1. CrPSe3S [C2/m]: r²SCAN+rVV10 and PBEsol+U position of the strongest infrared absorption band 405 cm^-1, intensity of the strongest IR band 496 km/mol, total infrared absorption intensity 1434 km/mol, highest polar LO phonon frequency 504 cm^-1
2. BaCa2F6 [#12]: DFT-r2SCAN position of the strongest infrared absorption band 329 cm^-1, intensity of the strongest IR band 524 km/mol, total infrared absorption intensity 2237 km/mol, highest polar LO phonon frequency 476 cm^-1
3. ZnV2O6 [Pbcn]: DFT-r2SCAN position of the strongest infrared absorption band 589 cm^-1, intensity of the strongest IR band 2279 km/mol, total infrared absorption intensity 12918 km/mol, highest polar LO phonon frequency 928 cm^-1
4. BaAg2GeSeS3 [#1]: r²SCAN+rVV10 and r²SCAN position of the strongest infrared absorption band 387 cm^-1, intensity of the strongest IR band 343 km/mol, total infrared absorption intensity 1825 km/mol, highest polar LO phonon frequency 407 cm^-1
5. Sc2TeSe2 [Immm]: r²SCAN+rVV10 and r²SCAN position of the strongest infrared absorption band 188 cm^-1, intensity of the strongest IR band 1196 km/mol, total infrared absorption intensity 3264 km/mol, highest polar LO phonon frequency 312 cm^-1
6. LaYO2(CN2) [P3m1]: DFT-r2SCAN position of the strongest infrared absorption band 2110 cm^-1, intensity of the strongest IR band 3945 km/mol, total infrared absorption intensity 8236 km/mol, highest polar LO phonon frequency 2206 cm^-1
7. Mg(HSeO3)2 [#14]: DFT-r2SCAN position of the strongest infrared absorption band 2946 cm^-1, intensity of the strongest IR band 4227 km/mol, total infrared absorption intensity 10472 km/mol, highest polar LO phonon frequency 3043 cm^-1
8. Sr2AlVO5 [Ima2]: r²SCAN+U and HSE06 position of the strongest infrared absorption band 316 cm^-1, intensity of the strongest IR band 1252 km/mol, total infrared absorption intensity 7531 km/mol, highest polar LO phonon frequency 878 cm^-1
9. CdV2(P2O7)2 [#2]: r²SCAN+U and HSE06 position of the strongest infrared absorption band 1057 cm^-1, intensity of the strongest IR band 2961 km/mol, total infrared absorption intensity 19963 km/mol, highest polar LO phonon frequency 1311 cm^-1
10. Y4TiSi2O9F6 [#63]: DFT-r2SCAN position of the strongest infrared absorption band 516 cm^-1, intensity of the strongest IR band 1686 km/mol, total infrared absorption intensity 17448 km/mol, highest polar LO phonon frequency 1001 cm^-1
11. Gd3ScO6 [#36]: r²SCAN and HSE06 position of the strongest infrared absorption band 324 cm^-1, intensity of the strongest IR band 1540 km/mol, total infrared absorption intensity 8825 km/mol, highest polar LO phonon frequency 683 cm^-1
12. Sc2In4O9 [P-3c1]: DFT-r2SCAN position of the strongest infrared absorption band 414 cm^-1, intensity of the strongest IR band 4447 km/mol, total infrared absorption intensity 12751 km/mol, highest polar LO phonon frequency 650 cm^-1